Simulation summary

HfMn2H2 in I-4 by r2SCAN -> shear modulus G 69 GPa, elastic modulus 153 GPa